Simulation summary

- cubic SrTiO3 (Pm-3m) with Mo at 3.7% of the Ti positions and a dopant density of 6.2 × 10²⁰ /cm³, periodic array of neutral dopants, at the undoped r2SCAN lattice, a competing form, site symmetry m-3m: r2SCAN (remark: not checked against measurements) energy relative to the preferred form with site symmetry 4/mmm 0.060 eV, mean nearest-neighbor distance of Mo 1.965 Å, displacement of Mo from the lattice site 0.00 Å, magnetic moment per dopant 2 μB